- NbSnS3Se [#156]: r2SCAN+rVV10 N(E) within ~0.4 eV of EF 0.334 states/eV per atom
- YMnGe [Pnma], Zn substituting for Mn, 1 in 8: r2SCAN meta-GGA N(E) within ~0.4 eV of EF 0.559 states/eV per atom, electron spin polarization in an energy window around EF -5.72 %, net spin magnetic moment per cell 2.756 μ_B, maximum site-projected spin moment 3.692 μ_B